Formula	Functional	Energy relative to the P-4m2 structure [meV/atom]
chalcopyrite InGaP2	OFR2	-17.22